Calculated properties

| crystal | system | theory | min. nonbonded d(N···Cl), N in adsorbate, Cl in surface [angstrom] |
|---|---|---|---|
| HNEtMe adsorbed on Si(100)-(2×1), with one Cl on each dimer atom | coverage 0.85 per nm², intact | r2SCAN+rVV10 | 3.23 |